Within PBE, I2PtY2 [P-3m1, trigonal] is found to have a volumetric mass density of 5.96 g/cm³, an atomization energy per atom of 4.59 eV atom⁻¹ and an electronic density of states at the Fermi level N(E_F) of 0.32 per eV per atom. B2IrNb5 [I4/mcm, tetragonal] was studied in PBE, where its volumetric mass density equals 9.55 g/cm³, its decomposition energy ΔE_d (compound minus competing phases) equals 127 meV atom⁻¹, its atomization energy per atom equals 7.34 eV atom⁻¹ and its electronic density of states at the Fermi level N(E_F) equals 0.70 per eV per atom. Within r2SCAN, H2Na2Pd [I4/mmm, tetragonal] is found to have a volumetric mass density of 3.69 g/cm³, a decomposition energy ΔE_d (compound minus competing phases) of -38 meV atom⁻¹, an atomization energy per atom of 2.51 eV atom⁻¹ and an electronic density of states at the Fermi level N(E_F) of 0.07 per eV per atom. Within r2SCAN, Ba2F6Mg [I4/mmm, tetragonal] is found to have a volumetric mass density of 5.14 g/cm³, a decomposition energy ΔE_d (compound minus competing phases) of 6 meV atom⁻¹ and an atomization energy per atom of 5.30 eV atom⁻¹. Al3Ni3Si4 [Im-3m, cubic] was studied in r2SCAN, where its volumetric mass density equals 4.61 g/cm³, its decomposition energy ΔE_d (compound minus competing phases) equals 134 meV atom⁻¹, its atomization energy per atom equals 4.68 eV atom⁻¹ and its electronic density of states at the Fermi level N(E_F) equals 0.15 per eV per atom. Li2O5SiV [P4/nmm, tetragonal] was studied in PBE, where its volumetric mass density equals 3.11 g/cm³, its decomposition energy ΔE_d (compound minus competing phases) equals 18 meV atom⁻¹ and its atomization energy per atom equals 5.68 eV atom⁻¹. Within r2SCAN+U, FeHg2O6W [P-1, triclinic] is found to have a volumetric mass density of 7.31 g/cm³ and a decomposition energy ΔE_d (compound minus competing phases) of 64 meV atom⁻¹. Within r2SCAN, TlFeBr3 [Immm] is found to have a volumetric mass density of 4.45 g/cm³ and an atomization energy per atom of 2.94 eV atom⁻¹. FeHNi [P4/mmm, tetragonal] was studied in r2SCAN, where its volumetric mass density equals 7.83 g/cm³, its decomposition energy ΔE_d (compound minus competing phases) equals 80 meV atom⁻¹, its atomization energy per atom equals 3.87 eV atom⁻¹ and its electronic density of states at the Fermi level N(E_F) equals 0.29 per eV per atom. ReFeB [Pnma] was studied in r2SCAN, where its volumetric mass density equals 13.57 g/cm³, its decomposition energy ΔE_d (compound minus competing phases) equals 55 meV atom⁻¹, its atomization energy per atom equals 6.34 eV atom⁻¹ and its electronic density of states at the Fermi level N(E_F) equals 0.44 per eV per atom. Within r2SCAN+D4, HfNbI6 [P-62m] (no spin) is found to have a volumetric mass density of 5.47 g/cm³. NbSn2Zr5 [P-4m2, tetragonal] was studied in r2SCAN, where its volumetric mass density equals 7.51 g/cm³, its decomposition energy ΔE_d (compound minus competing phases) equals 82 meV atom⁻¹, its atomization energy per atom equals 5.52 eV atom⁻¹ and its electronic density of states at the Fermi level N(E_F) equals 1.12 per eV per atom. LiO6ScSi2 pyroxene [C2/c, monoclinic] was studied in r2SCAN, where its volumetric mass density equals 3.07 g/cm³, its decomposition energy ΔE_d (compound minus competing phases) equals -5 meV atom⁻¹ and its atomization energy per atom equals 6.37 eV atom⁻¹. Within r2SCAN, Ba3Nb4O12 [Im-3m, cubic] is found to have a volumetric mass density of 6.09 g/cm³, a decomposition energy ΔE_d (compound minus competing phases) of 10 meV atom⁻¹, an atomization energy per atom of 6.58 eV atom⁻¹ and an electronic density of states at the Fermi level N(E_F) of 0.19 per eV per atom. Within PBE, Au2BeZn2 [P-6m2, hexagonal] is found to have a volumetric mass density of 11.32 g/cm³, a decomposition energy ΔE_d (compound minus competing phases) of 70 meV atom⁻¹, an atomization energy per atom of 2.53 eV atom⁻¹ and an electronic density of states at the Fermi level N(E_F) of 0.33 per eV per atom. Within r2SCAN, Cs2HgSn [P3_121, trigonal] is found to have a volumetric mass density of 4.85 g/cm³, a decomposition energy ΔE_d (compound minus competing phases) of 47 meV atom⁻¹ and an atomization energy per atom of 1.58 eV atom⁻¹.